{"compound": "Pd4Ag", "space_group": "R-3m", "system": "+1% uniaxial strain along [11-20]", "method": "DFT-PBEsol", "strain energy E_s [meV atom⁻¹]": 0.812, "uniaxial stress (tension positive) [GPa]": 1.468}
{"compound": "monoclinic ordered In0.4Ga0.6P0.8Sb0.2", "space_group": "Cm, monoclinic", "system": "-1.2% uniaxial strain along [010]", "method": "GAM", "calculated lowest direct band-gap energy E_dir [eV]": 0.928}